Computed values

Formula & Space group & Case & Functional & Result \\
\hline
ordered K$_{0.5}$Na$_{0.5}$AlGe & P4mm, No. 99 & - & HSE06 & calculated gap between the highest occupied and lowest unoccupied levels 0.000 eV \\
MgLuScB$_6$ & P-6m2, No. 187 & - & HSE06 & electronic density of states near the Fermi level (within about 0.4 eV) 0.157 states/eV per atom; G$_H$ 181.2 GPa; Young's modulus (Voigt–Reuss–Hill average) 406.3 GPa; maximum zone-centre vibrational frequency of the computational cell 822.6 cm^-1; Poisson's ratio ν$_H$ in the Hill approximation 0.121; longitudinal wave speed c$_L$ in a polycrystal 8.703 km/s \\
Mn$_2$Al$_3$Cd$_9$ & C2, No. 5 & - & GGA-PBEsol & magnetic moment 0.38 μB per atom \\
CuAl$_5$(101) slab & P4/mmm, No. 123 & 5.4 Å thick & LDA & electron work function 4.26 eV \\